Simulation summary

[PET-OMat-S (machine-learned potential)] Hf₃Te (space group P1, #1), neutral vacant Te site, Hf-rich environment, 32 atoms per supercell: formation energy = 1.50 eV